DFT results

We ran DFT-PBE on CoGaW2 (Fm-3m) (on the lattice of Fe2CoGa) and found that its mean distance to the nearest neighbour is 2.496 Å and its mean distance from the W site to its 8 nearest neighbours is 2.496 Å.
When AlBP2 (P3m1) (+2% biaxial strain in the (0001) plane, other dimensions held) is calculated with DFT-r2SCAN, the mean distance to the nearest neighbour is 2.119 Å, the shortest distance from B to its first shell of neighbours is 1.991 Å and the longest distance from B to its first shell of neighbours is 2.164 Å.
When BaMg2P2 (P-3m1) (+2.4% biaxial strain in the (10-10) plane, other dimensions held) is calculated with DFT-PBE, the mean distance to the nearest neighbour is 2.795 Å, the shortest distance from P to its first shell of neighbours is 2.659 Å and the longest distance from P to its first shell of neighbours is 2.687 Å.
When AlBNP (P-6m2) (on the lattice of AlBNAs) is calculated with PBE+D3(BJ), the mean distance to the nearest neighbour is 1.878 Å and the mean distance from the P site to its 3 nearest neighbours is 1.878 Å.
We ran DFT (LDA) on ordered Ge0.875Si0.125 (R3) (+0.75% shear strain between [0001] and [1-100]) and found that its mean distance to the nearest neighbour is 2.416 Å, its shortest distance from Ge to its first shell of neighbours is 2.376 Å and its longest distance from Ge to its first shell of neighbours is 2.484 Å.
When CoFeNiPt (Pmmm) (+3% shear strain between [010] and [100]) is calculated with DFT-PBEsol, the mean distance to the nearest neighbour is 2.510 Å, the shortest distance from Pt to its first shell of neighbours is 2.510 Å and the longest distance from Pt to its first shell of neighbours is 2.586 Å.
When ordered WS0.75Se1.25 (P3m1) (+2% biaxial strain in the (0001) plane, other dimensions held) is calculated with PBE+D3(BJ), the mean distance to the nearest neighbour is 2.487 Å, the shortest distance from Se to its first shell of neighbours is 2.538 Å and the longest distance from Se to its first shell of neighbours is 2.548 Å.
When L12 AlPt3 (on the lattice of Pt3Ga) is calculated with DFT-PBE, the mean distance to the nearest neighbour is 2.787 Å and the mean distance from the Al site to its 12 nearest neighbours is 2.787 Å.
When Bi2GeSb2Te7 (P3m1) (+2.25% shear strain between [1-100] and [0001]) is calculated with rev-vdW-DF2, the mean distance to the nearest neighbour is 3.040 Å, the shortest distance from Ge to its first shell of neighbours is 2.981 Å and the longest distance from Ge to its first shell of neighbours is 3.020 Å.
We ran DFT-PBEsol on an atomically thin sheet of germanium and found that its mean distance to the nearest neighbour is 2.331 Å, its height between the outermost atoms is 0.000 Å, its lattice constant a is 4.038 Å and its mean distance from the Ge site to its 3 nearest neighbours is 2.331 Å.
When TaNbCo6 (P4/mmm) (+2.4% uniaxial strain along [001], other dimensions held) is calculated with DFT-PBE, the mean distance to the nearest neighbour is 2.568 Å, the shortest distance from Nb to its first shell of neighbours is 2.568 Å and the longest distance from Nb to its first shell of neighbours is 2.598 Å.
When an atomically thin sheet of AsIV is calculated with DFT-PBE, the mean distance to the nearest neighbour is 2.588 Å, the height between the outermost atoms is 3.033 Å, the lattice constant a is 3.747 Å and the mean distance from the I site to its 3 nearest neighbours is 2.873 Å.
When ordered Mg0.75Zn0.25Se (R-3m) (+2.25% shear strain between [0001] and [1-100]) is calculated with DFT-PBEsol, the mean distance to the nearest neighbour is 2.675 Å, the shortest distance from Zn to its first shell of neighbours is 2.633 Å and the longest distance from Zn to its first shell of neighbours is 2.708 Å.
When lanthanum yttrium oxide (P3m1) (+3% biaxial strain in the (0001) plane, other dimensions held) is calculated with DFT-PBEsol, the mean distance to the nearest neighbour is 2.333 Å, the shortest distance from La to its first shell of neighbours is 2.381 Å and the longest distance from La to its first shell of neighbours is 2.622 Å.
When ordered Rb0.5Li0.5NbO3 (R32) (on the lattice of KLiNb2O6) is calculated with DFT-PBE, the mean distance to the nearest neighbour is 2.094 Å and the mean distance from the Rb site to its 12 nearest neighbours is 2.807 Å.
We ran DFT-PBEsol on FeNi (R-3m) (+1.5% biaxial strain in the (0001) plane, other dimensions held) and found that its mean distance to the nearest neighbour is 2.496 Å, its shortest distance from Fe to its first shell of neighbours is 2.496 Å and its longest distance from Fe to its first shell of neighbours is 2.506 Å.
We ran DFT (LDA) on an atomically thin sheet of ordered Ge0.5Sn0.5Se2 (+1.6% biaxial strain in its plane) and found that its mean distance to the nearest neighbour is 2.584 Å, its height between the outermost atoms is 3.063 Å, its shortest distance from Sn to its first shell of neighbours is 2.679 Å and its longest distance from Sn to its first shell of neighbours is 2.691 Å.
We ran DFT-r2SCAN on ordered NaBr0.75Cl0.25 (Pm-3m) (+2% biaxial strain in the (001) plane, other dimensions held) and found that its mean distance to the nearest neighbour is 2.927 Å, its shortest distance from Cl to its first shell of neighbours is 2.927 Å and its longest distance from Cl to its first shell of neighbours is 2.986 Å.
We ran DFT-PBE on N2TaZr (P-6) (on the lattice of TaRuN2) and found that its mean distance to the nearest neighbour is 2.108 Å and its mean distance from the Zr site to its first shell of neighbours is 2.136 Å.
We ran DFT-r2SCAN on Ti2NbN3 (Pmmm) (+2.25% shear strain between [001] and [010]) and found that its mean distance to the nearest neighbour is 2.137 Å, its shortest distance from N to its first shell of neighbours is 2.098 Å and its longest distance from N to its first shell of neighbours is 2.178 Å.
We ran DFT-PBEsol on TaZn2 (Fd-3m) (on the lattice of HfZn2) and found that its mean distance to the nearest neighbour is 2.704 Å and its mean distance from the Ta site to its 16 nearest neighbours is 3.031 Å.
We ran DFT-PBEsol on a sheet of HfSSe (+3.2% uniaxial strain along a shortest lattice vector, other dimensions held) and found that its mean distance to the nearest neighbour is 2.566 Å, its height between the outermost atoms is 2.957 Å, its shortest distance from Hf to its first shell of neighbours is 2.523 Å and its longest distance from Hf to its first shell of neighbours is 2.679 Å.
We ran DFT-PBE on ordered ScTa0.5Nb0.5Ru2Si2 (Pm) (+1.12% shear strain between [001] and [100]) and found that its mean distance to the nearest neighbour is 2.536 Å, its shortest distance from Ta to its first shell of neighbours is 2.741 Å and its longest distance from Ta to its first shell of neighbours is 3.562 Å.
We ran DFT-PBE on an atomically thin sheet of O2PbSn (+3.2% biaxial strain in its plane) and found that its mean distance to the nearest neighbour is 2.239 Å, its height between the outermost atoms is 2.345 Å, its shortest distance from Pb to its first shell of neighbours is 2.369 Å and its longest distance from Pb to its first shell of neighbours is 2.405 Å.